1. α-quartz SiO2, pair made of a substitutional B impurity at the Si site and a substitutional As impurity at the Si site, charge -1, spin 1/2, about C1 symmetry, nucleus: O with 1 B at 1.49 Å and 1 As at 1.77 Å, 1.77 Å from the atom with the most spin: hybrid DFT (HSE06) (remark: this charge is never the stable one) local p-channel spin population (PAW-sphere projection) 0.249 electrons